DFT results

r2SCAN+SOC gives Hg substituting for Al in Zr5AlSb3 in P63/mcm (1 in 4) a density of states within about 0.4 eV of the Fermi level of 0.457 states/eV per atom.
HSE12s predicts that a neutral Te vacancy (site 1 of 3) in monoclinic Ti₅Te₈ in C2/m (calculated in a cell of 26 atoms) has a density of states within about 0.4 eV of the Fermi level of 0.398 states/eV per atom.
SG4 predicts that a neutral Ni antisite on the Cu site (next to 12 Cu, 1 La and 1 Ni) in triclinic LaNiCu₁₁ in P-1 (calculated in a cell of 26 atoms) has a density of states within about 0.4 eV of the Fermi level of 0.423 states/eV per atom.
r2SCAN+rVV10 gives a neutral Ni vacancy in orthorhombic Ti₃Ni₂Si₃ in Cmcm (calculated in a cell of 48 atoms) a density of states within about 0.4 eV of the Fermi level of 0.614 states/eV per atom.
DFT (LDA) gives a Co-for-Ni substitution in tetragonal MnPd₆Ni in P4/mmm (site fraction 1/4) a density of states within about 0.4 eV of the Fermi level of 1.375 states/eV per atom, a spin polarisation near the Fermi level of -17.92 %, a net spin moment of the cell of 24.95 μB and a largest spin moment on one atom of 3.819 μB.
DFT-PBEsol gives neutral interstitial Sb in tetragonal La₅PSb₄ in I4/mmm (calculated in a cell of 30 atoms) a density of states within about 0.4 eV of the Fermi level of 0.322 states/eV per atom.
OFR2 predicts that tetragonal MnFe₄PdNi₄ in P4mm has a density of states within about 0.4 eV of the Fermi level of 0.726 states/eV per atom, a spin polarisation near the Fermi level of -41.16 % and a largest spin moment on one atom of 3.490 μB.
DFT (LDA) predicts that a neutral Ca interstitial in Ca2AgGa3Al4 in P-4m2 (30-atom cell) has a density of states within about 0.4 eV of the Fermi level of 0.308 states/eV per atom.
revTPSS gives monoclinic NbVB₂ in Pm a density of states within about 0.4 eV of the Fermi level of 0.299 states/eV per atom.
DFT-PBEsol predicts that W substituting for In in rock-salt InP in Fm-3m (25% W) has a density of states within about 0.4 eV of the Fermi level of 0.579 states/eV per atom.
HSE12s predicts that a neutral Ge vacancy in orthorhombic Ba₂Rh₅Ge₄ in Fmmm (calculated in a cell of 33 atoms) has a density of states within about 0.4 eV of the Fermi level of 0.306 states/eV per atom.
DFT (r2SCAN) predicts that a Pt-for-Al substitution (site 2 of 2) in D022 TaAl₃ in I4/mmm (site fraction 1/27) has a density of states within about 0.4 eV of the Fermi level of 0.260 states/eV per atom.
DFT (r2SCAN) predicts that InYGa in P-62m has a density of states within about 0.4 eV of the Fermi level of 0.519 states/eV per atom.
HISS gives a Mn-for-Fe substitution in tetragonal FePt₃ in P4/mmm (site fraction 1/8) a density of states within about 0.4 eV of the Fermi level of 0.339 states/eV per atom, a spin polarisation near the Fermi level of -10.74 %, a net spin moment of the cell of 5.897 μB and a largest spin moment on one atom of 4.560 μB.
r2SCAN+SOC predicts that a Zr-for-Ta substitution (site 2 of 2) in monoclinic TaNb₃P₄ in Cm (site fraction 1/4) (remark: doubtful: the average over energy may be far from the value at the Fermi level itself, and can even change the other way) has a density of states within about 0.4 eV of the Fermi level of 0.347 states/eV per atom.
hybrid DFT (HSE06) gives a Si-for-C substitution in monoclinic Y₆C₂PS₃ in C2/m (site fraction 1/6) a density of states within about 0.4 eV of the Fermi level of 0.145 states/eV per atom.